* amorphous InGaZnO4 generated with a cooling rate of 270 K/ps, Zn atom (bonded to 4 O; 3.74 Å from the defect) at interstitial H (charge -1; as H on metal; nearest metals In at 1.9 Å, In at 1.9 Å, Zn at 2.9 Å, Ga at 3.1 Å and Zn at 3.7 Å): DFT (r2SCAN) (remark: not checked against measurements; a learned potential made the glass; usually not the lowest form at this charge; without the cell's charged background, about 0.2 eV higher per unit of positive charge; with the core hole its sign may differ) Zn 1s BE shift (initial state only) vs. mean Zn BE of the defect-free film 0.31 eV, initial-state contribution to the Zn 1s binding energy shift, referenced to the same atom with no defect present 0.03 eV